| formula | space group | method | result |
|---|---|---|---|
| C15H15FN2O3 | P-1, no. 2 | r2SCAN+rVV10 | average Bader volume per C atom 8.4 Å3; average Bader volume per H atom 6.3 Å3; average Bader volume per O atom 18.9 Å3; average Bader volume per N atom 12.4 Å3; average Bader volume per F atom 15.8 Å3 |
| ZnSc4Se3 | Cmmm | DFT (r2SCAN) | average volume per atom 20 A^3/atom |